DFT results

## bcc W Σ3 (112)[11̄0] coherent twin boundary with H at the boundary, solute in interstitial positions, 8.13 per nm² of boundary area
r2SCAN results
smallest distance between an hydrogen atom and any tungsten atom: 1.98 Å
q_Bader(H solute): -0.48 e
grain boundary expansion relative to the clean boundary, measured along the boundary normal: 0.09 Å